Calculated properties

According to r2SCAN+rVV10, an α-In2Se3-type In2Se2Te monolayer ordered Se-In-Te-In-Se upward (single-domain polarization reversal in a frozen cell, starting from fourfold metal below, sixfold above, reaction coordinate s = path length in all-atom coordinates) (remark: not checked against measurements) has an electrostatic potential offset of the upper vacuum from the lower vacuum at path coordinate s = 0.29 Å of -1.14 V, an electrostatic potential offset of the upper vacuum from the lower vacuum at path coordinate s = 0.57 Å of -1.11 V, an electrostatic potential offset of the upper vacuum from the lower vacuum at path coordinate s = 0.87 Å of -1.04 V, an electrostatic potential offset of the upper vacuum from the lower vacuum at path coordinate s = 1.12 Å of -0.98 V, an electrostatic potential offset of the upper vacuum from the lower vacuum at path coordinate s = 1.46 Å of -0.83 V and an electrostatic potential offset of the upper vacuum from the lower vacuum at path coordinate s = 1.76 Å of -0.66 V.